Simulation summary

the aqueous cleavage of the Ge-H bond of Ge(GeH3)3-H (a cluster model of germanium) by HF, 3 further explicit waters, etchant at 1 mol/L, direct path with no adduct by ωB97M-V/SMD//B3LYP-D4 (remark: this method missed its lab check; ωB97M-V's barriers for Ge and SiGe are far above those from measured etch rates) -> Gibbs energy barrier at 25 °C (largest rise from the reactants or any minimum reached first) 148.5 kJ/mol, log10 of the Eyring rate per bond in s⁻¹ (25 °C, 1 mol/L of etchant) -13.2, log10 of the second-order Eyring rate constant per bond in L mol⁻¹ s⁻¹ (25 °C, dilute limit) -13.2
cleavage of the W–O bond by HBr in water for the WO$_{2}$(OH)-OWO$_{2}$OH cluster model of WO$_{3}$, microsolvated by 3 additional H2O, c(preassociated etchant) = 1 mol/L, entering ligand first adds to the metal center by r²SCAN-D4/SMD//B3LYP-D4 (remark: this method missed its lab check; the metal has fewer neighbors than in many solids, so may react far more easily than its film; the metal may hold too few waters; ωB97M-V's barriers on metals are below measured ones; forms with a further bridge, which can be much lower, were left out) -> Gibbs energy barrier at 25 °C (largest rise from the reactants or any minimum reached first) 54.4 kJ/mol, log10 of the Eyring rate per bond in s⁻¹ (25 °C, 1 mol/L of preassociated etchant) 3.3
oxidation by aqueous H$_{2}$O$_{2}$ of the Si–H bond in SiGe modeled as a Si(GeH$_{3}$)(SiH$_{3}$)(OH)–H cluster, stepwise oxidative pathway, 1 M etchant, 3 added explicit waters by r²SCAN-D4/SMD//B3LYP-D4 (remark: this method missed its lab check) -> Gibbs energy barrier at 25 °C (largest rise from the reactants or any minimum reached first) 70.3 kJ/mol, log10 of the Eyring rate per bond in s⁻¹ (25 °C, 1 mol/L of etchant) 0.5
aqueous oxidation of the Ge-Si bond of GeH2(SiH3)-SiH3 (a cluster model of SiGe) by peracetic acid with HF, 3 additional explicit water molecules, 1 M preassociated etchant, single-step oxidation by ωB97M-V/SMD//B3LYP-D4 (remark: this method missed its lab check; ωB97M-V's barriers for Ge and SiGe are far above those from measured etch rates) -> Gibbs energy barrier at 25 °C (largest rise from the reactants or any minimum reached first) 111.1 kJ/mol, log10 of the Eyring rate per bond in s⁻¹ (25 °C, 1 mol/L of preassociated etchant) -6.7
the aqueous cleavage of the Ge-O bond of Ge(OH)3-OGe(OH)3 (a cluster model of GeO2) by HF with H3O⁺, 3 further explicit waters, etchant at 1 mol/L, its parts already together, associative path by LC-ωPBE-D3(BJ)/SMD//B3LYP-D4 (remark: this method missed its lab check) -> Gibbs energy barrier at 25 °C (largest rise from the reactants or any minimum reached first) 39.8 kJ/mol, log10 of the Eyring rate per bond in s⁻¹ (25 °C, 1 mol/L of preassociated etchant) 5.8
Ge(SiH$_{3}$)$_{3}$-SiH$_{3}$ + H$_{2}$O$_{2}$ reaction in water (Ge–Si bond oxidation, cluster model of SiGe), +3 explicit H₂O, c(etchant) = 1 mol/L, stepwise oxidation, alternative to the most favorable path found by r²SCAN-D4/SMD//B3LYP-D4 (remark: this method missed its lab check; ωB97M-V's barriers for Ge and SiGe are far above those from measured etch rates) -> Gibbs energy barrier at 25 °C (largest rise from the reactants or any minimum reached first) 88.7 kJ/mol
the aqueous cleavage of the B-O bond of [B(OH)3-OSiH3]⁻ (a cluster model of borosilicate glass) by F⁻, 3 further explicit waters, etchant at 1 mol/L, dissociative path by ωB97M-V/C-PCM//B3LYP-D4 (remark: this method missed its lab check; continuum solvation is poor at so high a charge) -> Gibbs energy barrier at 25 °C (largest rise from the reactants or any minimum reached first) 54.6 kJ/mol, log10 of the Eyring rate per bond in s⁻¹ (25 °C, 1 mol/L of etchant) 3.2
OH⁻ attack in water that cleaves the Ge–O bond of Ge(OH)$_{3}$-OSiH$_{3}$ (a molecular model of SiGe oxide), plus 3 explicit H2O, etchant conc. 1 M, proceeding associatively by r²SCAN-D4/SMD//B3LYP-D4 (remark: this method missed its lab check) -> Gibbs energy barrier at 25 °C (largest rise from the reactants or any minimum reached first) 25.9 kJ/mol, log10 of the Eyring rate per bond in s⁻¹ (25 °C, 1 mol/L of etchant) 8.3
Ge–Sn hydrolysis (cluster: GeF$_{3}$-SnH$_{3}$, model for: GeSn, reagent and solvent: water), pure water, 3 explicit water molecules added, associative alternative to the lowest pathway identified by ωB97M-V/C-PCM//B3LYP-D4 (remark: this method missed its lab check) -> Gibbs energy barrier at 25 °C (largest rise from the reactants or any minimum reached first) 184.9 kJ/mol
the aqueous cleavage of the Sc-O bond of Sc(OH)2(H2O)-OSc(OH)2(H2O) (a cluster model of Sc2O3) by H2O2 (keeping its O-O bond), 3 further explicit waters, etchant at 1 mol/L, a path on which the metal first binds the new group by ωB97M-V/SMD//B3LYP-D4 (remark: this method missed its lab check; the metal has fewer neighbors than in many solids, so may react far more easily than its film; the metal may hold too few waters; ωB97M-V's barriers on metals are below measured ones; forms with a further bridge, which can be much lower, were left out) -> Gibbs energy barrier at 25 °C (largest rise from the reactants or any minimum reached first) 48.9 kJ/mol, log10 of the Eyring rate per bond in s⁻¹ (25 °C, 1 mol/L of etchant) 4.2
aqueous reaction In(OH)$_{2}$(H$_{2}$O)-OSi(OH)$_{3}$ + F⁻ (In–O cleavage, In silicate cluster model), alternative path (not the lowest found) with the incoming ligand adding to the metal first, 3 extra explicit waters, 1 M etchant by r²SCAN-D4/SMD//B3LYP-D4 (remark: this method missed its lab check; the metal has fewer neighbors than in many solids, so may react far more easily than its film; the metal may hold too few waters; ωB97M-V's barriers on metals are below measured ones; forms with a further bridge, which can be much lower, were left out) -> Gibbs energy barrier at 25 °C (largest rise from the reactants or any minimum reached first) 22.3 kJ/mol
the aqueous cleavage of the Si-O bond of Si(OH)2F-OSi(OH)3 (a cluster model of SiO2) by H3PO4 with H3O⁺, 3 further explicit waters, etchant at 1 mol/L, its parts already together, associative path by PBE0-D3(BJ)/SMD//B3LYP-D4 (remark: this method missed its lab check) -> Gibbs energy barrier at 25 °C (largest rise from the reactants or any minimum reached first) 57.9 kJ/mol, log10 of the Eyring rate per bond in s⁻¹ (25 °C, 1 mol/L of preassociated etchant) 2.7
acid hydrolysis reaction of Si(OH)$_{3}$-OGa(OH)$_{2}$(H$_{2}$O) with H$_{3}$O⁺ (aqueous Si–O cleavage, Ga silicate cluster model), plus 3 explicit H2O, etchant conc. 1 M, proceeding associatively by LC-ωPBE-D3(BJ)/SMD//B3LYP-D4 (remark: this method missed its lab check; the metal has fewer neighbors than in many solids, so may react far more easily than its film; the metal may hold too few waters; forms with a further bridge, which can be much lower, were left out) -> Gibbs energy barrier at 25 °C (largest rise from the reactants or any minimum reached first) 58.7 kJ/mol, log10 of the Eyring rate per bond in s⁻¹ (25 °C, 1 mol/L of etchant) 2.5
the aqueous cleavage of the Si-N bond of SiF3-N(SiH3)2 (a cluster model of silicon nitride) by water (helped by H3PO4), 3 further explicit waters, etchant at 1 mol/L, associative path by LC-ωPBE-D3(BJ)/SMD//B3LYP-D4 (remark: this method missed its lab check; a lower path may exist; ωB97M-V's Si-N barriers are far below those from measured etch rates) -> Gibbs energy barrier at 25 °C (largest rise from the reactants or any minimum reached first) 37.8 kJ/mol, log10 of the Eyring rate per bond in s⁻¹ (25 °C, 1 mol/L of etchant) 6.2
oxidation of the Ge-Si bond in the SiGe cluster model GeH$_{3}$-SiH$_{3}$ by aqueous peracetic acid, concerted oxidation with 3 additional explicit waters, etchant concentration 1 mol L⁻¹ by ωB97M-V/C-PCM//B3LYP-D4 (remark: this method missed its lab check; ωB97M-V's barriers for Ge and SiGe are far above those from measured etch rates) -> Gibbs energy barrier at 25 °C (largest rise from the reactants or any minimum reached first) 129.2 kJ/mol, log10 of the Eyring rate per bond in s⁻¹ (25 °C, 1 mol/L of etchant) -9.8
Sn–O hydrolysis (cluster: Sn(OH)$_{3}$-OSn(OH)$_{3}$, model for: SnO$_{2}$, reagent and solvent: water), 3 extra explicit H2O, pure water, hydrolysis reaction by ωB97M-V/C-PCM//B3LYP-D4 (remark: this method missed its lab check; the metal has fewer neighbors than in many solids, so may react far more easily than its film; the metal may hold too few waters; ωB97M-V's barriers on metals are below measured ones; forms with a further bridge, which can be much lower, were left out) -> Gibbs energy barrier at 25 °C (largest rise from the reactants or any minimum reached first) 51.6 kJ/mol, log10 of the Eyring rate per bond in s⁻¹ (25 °C, in pure water) 3.7
Ge–Ge oxidation in Ge(GeH$_{3}$)F$_{2}$–GeH$_{3}$ (Ge cluster model) by HO$_{2}$⁻(aq), stepwise oxidative pathway, 1 M etchant, 3 added explicit waters by r²SCAN-D4/SMD//B3LYP-D4 (remark: this method missed its lab check; ωB97M-V's barriers for Ge and SiGe are far above those from measured etch rates) -> Gibbs energy barrier at 25 °C (largest rise from the reactants or any minimum reached first, even off the path) 49.0 kJ/mol, log10 of the Eyring rate per bond in s⁻¹ (25 °C, 1 mol/L of etchant) 4.2
cleavage of the In–P bond by H$_{2}$SO$_{4}$ in water for the In(OH)$_{2}$(H$_{2}$O)-PH$_{2}$ cluster model of InP, with 3 extra explicit solvent waters and 1 molar etchant (already assembled), an alternative to the lowest-lying pathway found, new ligand first attaches to the metal center by ωB97M-V/C-PCM//B3LYP-D4 (remark: this method missed its lab check; the metal has fewer neighbors than in many solids, so may react far more easily than its film; the metal may hold too few waters; ωB97M-V's barriers on metals are below measured ones) -> Gibbs energy barrier at 25 °C (largest rise from the reactants or any minimum reached first) 103.4 kJ/mol
aqueous cleavage of the Si-H bond of Si(SiH3)(PH2)(OH)-H (a cluster model of silicon with phosphorus) by HF2⁻, plus 3 explicit H2O, etchant conc. 1 M, proceeding associatively by ωB97M-V/C-PCM//B3LYP-D4 (remark: this method missed its lab check) -> Gibbs energy barrier at 25 °C (largest rise from the reactants or any minimum reached first) 55.0 kJ/mol, log10 of the Eyring rate per bond in s⁻¹ (25 °C, 1 mol/L of etchant) 3.2
Si-O scission by HF (aqueous, HSQ cluster model SiH(OH)$_{2}$-OSiH$_{3}$), plus 3 explicit H2O, etchant conc. 1 M, proceeding associatively by DLPNO-CCSD(T)/CBS//B3LYP-D4 plus ωB97M-V/SMD solvation (remark: this method missed its lab check) -> Gibbs energy barrier at 25 °C (largest rise from the reactants or any minimum reached first) 62.4 kJ/mol, log10 of the Eyring rate per bond in s⁻¹ (25 °C, 1 mol/L of etchant) 1.9
the aqueous cleavage of the In-N bond of In(OH)F(H2O)-NHIn(OH)2(H2O) (a cluster model of InN) by HF2⁻, 3 further explicit waters, etchant at 1 mol/L, a path on which the metal first binds the new group by ωB97M-V/SMD//B3LYP-D4 (remark: this method missed its lab check; the metal has fewer neighbors than in many solids, so may react far more easily than its film; the metal may hold too few waters; ωB97M-V's barriers on metals are below measured ones; forms with a further bridge, which can be much lower, were left out) -> Gibbs energy barrier at 25 °C (largest rise from the reactants or any minimum reached first) 71.2 kJ/mol, log10 of the Eyring rate per bond in s⁻¹ (25 °C, 1 mol/L of etchant) 0.3
Si–Si hydrolysis of Si(OH)$_{3}$-SiH$_{3}$ (silicon cluster model, aqueous, HF-assisted), plus 3 explicit H2O, etchant conc. 1 M, proceeding associatively by DLPNO-CCSD(T)/CBS//B3LYP-D4 plus ωB97M-V/SMD solvation (remark: this method missed its lab check) -> Gibbs energy barrier at 25 °C (largest rise from the reactants or any minimum reached first) 119.7 kJ/mol, log10 of the Eyring rate per bond in s⁻¹ (25 °C, 1 mol/L of etchant) -8.2
aqueous cleavage of the Zn-O bond of Zn(OH)(H2O)2-OGa(OH)2(H2O) (a cluster model of an oxide of In, Ga, Zn or Sn, such as IGZO or ITO) by oxalic acid, alternative path (not the lowest found) with the incoming ligand adding to the metal first, 3 extra explicit waters, 1 M etchant by ωB97M-V/SMD//B3LYP-D4 (remark: this method missed its lab check; rough, as a constrained structure stands in for a saddle; the metal has fewer neighbors than in many solids, so may react far more easily than its film; the metal may hold too few waters; ωB97M-V's barriers on metals are below measured ones; forms with a further bridge, which can be much lower, were left out) -> Gibbs energy barrier at 25 °C (largest rise from the reactants or any minimum reached first) 29.4 kJ/mol
aqueous cleavage of the Si-O bond of Si(CH3)3-OSi(OH)3 (a cluster model of a silylated oxide or low-k film) by water (helped by H2PO4⁻), direct reaction in 1 M etchant without forming an adduct, 3 extra explicit solvent waters by PBE0-D3(BJ)/SMD//B3LYP-D4 (remark: this method missed its lab check) -> Gibbs energy barrier at 25 °C (largest rise from the reactants or any minimum reached first) 111.9 kJ/mol, log10 of the Eyring rate per bond in s⁻¹ (25 °C, 1 mol/L of etchant) -6.8
aqueous cleavage of the Si-O bond of Si(OH)3-OAl(OH)3⁻ (a cluster model of a silicate of Al) by HF with H3O⁺, associative mechanism, 3 additional explicit waters, preformed etchant complex at 1 mol/L by r²SCAN-D4/SMD//B3LYP-D4 (remark: this method missed its lab check; the metal has fewer neighbors than in many solids, so may react far more easily than its film; the metal may hold too few waters; forms with a further bridge, which can be much lower, were left out) -> Gibbs energy barrier at 25 °C (largest rise from the reactants or any minimum reached first) 51.9 kJ/mol, log10 of the Eyring rate per bond in s⁻¹ (25 °C, 1 mol/L of preassociated etchant) 3.7
the aqueous cleavage of the Hf-O bond of Hf(OH)3-OY(OH)2(H2O) (a cluster model of doped or mixed HfO2) by HF, 3 further explicit waters, etchant at 1 mol/L, a path on which the metal first binds the new group by r²SCAN-D4/SMD//B3LYP-D4 (remark: this method missed its lab check; the metal has fewer neighbors than in many solids, so may react far more easily than its film; the metal may hold too few waters; ωB97M-V's barriers on metals are below measured ones; forms with a further bridge, which can be much lower, were left out) -> Gibbs energy barrier at 25 °C (largest rise from the reactants or any minimum reached first) 56.4 kJ/mol, log10 of the Eyring rate per bond in s⁻¹ (25 °C, 1 mol/L of etchant) 2.9
the aqueous cleavage of the Si-H bond of Si(OH)2F-H by F⁻, 3 further explicit waters, etchant at 1 mol/L, associative path by ωB97M-V/SMD//B3LYP-D4 (remark: this method missed its lab check) -> Gibbs energy barrier at 25 °C (largest rise from the reactants or any minimum reached first) 75.7 kJ/mol, log10 of the Eyring rate per bond in s⁻¹ (25 °C, 1 mol/L of etchant) -0.5, log10 of the second-order Eyring rate constant per bond in L mol⁻¹ s⁻¹ (25 °C, dilute limit) -0.4
Ge(SiH$_{3}$)$_{2}$(OH)-SiH$_{3}$ + HO$_{2}$⁻ reaction in aqueous solution (Ge–Si bond oxidation, SiGe cluster model), stepwise oxidative pathway, 1 M etchant, 3 added explicit waters by PBE0-D3(BJ)/SMD//B3LYP-D4 (remark: this method missed its lab check; ωB97M-V's barriers for Ge and SiGe are far above those from measured etch rates) -> Gibbs energy barrier at 25 °C (largest rise from the reactants or any minimum reached first) 35.5 kJ/mol, log10 of the Eyring rate per bond in s⁻¹ (25 °C, 1 mol/L of etchant) 6.6
cleavage of the Si–O bond by H$_{2}$SO$_{4}$ in water for the Si(OSiH$_{3}$)$_{3}$-OH cluster model of SiO$_{2}$, associative mechanism, 3 additional explicit waters, preformed etchant complex at 1 mol/L by LC-ωPBE-D3(BJ)/SMD//B3LYP-D4 (remark: this method missed its lab check) -> Gibbs energy barrier at 25 °C (largest rise from the reactants or any minimum reached first) 74.4 kJ/mol, log10 of the Eyring rate per bond in s⁻¹ (25 °C, 1 mol/L of preassociated etchant) -0.2
the aqueous oxidation of the Si-H bond of Si(OSiH3)3-H (a cluster model of silicon's native oxide) by peracetic acid with HF, 3 further explicit waters, etchant at 1 mol/L, its parts already together, multistep oxidation by r²SCAN-D4/SMD//B3LYP-D4 (remark: this method missed its lab check) -> Gibbs energy barrier at 25 °C (largest rise from the reactants or any minimum reached first) 65.2 kJ/mol, log10 of the Eyring rate per bond in s⁻¹ (25 °C, 1 mol/L of preassociated etchant) 1.4
Si-O cleavage by aqueous HF/HCl in a Si(OSiH$_{3}$)(OH)$_{2}$-OSiH$_{3}$ cluster representing SiO$_{2}$, associative route in 1 M pre-associated etchant with 3 extra explicit solvent waters, an alternative to the lowest-lying route located by ωB97M-V/SMD//B3LYP-D4 (remark: this method missed its lab check) -> Gibbs energy barrier at 25 °C (largest rise from the reactants or any minimum reached first) 61.9 kJ/mol
Si–N bond-breaking reaction between HF and Si(NH$_{2}$)$_{2}$F-NHSiH$_{3}$ (silicon nitride in the cluster approximation) under aqueous conditions, plus 4 explicit H2O, etchant conc. 1 M, proceeding associatively by ωB97M-V/C-PCM//B3LYP-D4 (remark: this method missed its lab check; probably overstates the barrier, as another protonated group would leave first; ωB97M-V's Si-N barriers are far below those from measured etch rates) -> Gibbs energy barrier at 25 °C (largest rise from the reactants or any minimum reached first) 61.9 kJ/mol, log10 of the Eyring rate per bond in s⁻¹ (25 °C, 1 mol/L of etchant) 1.9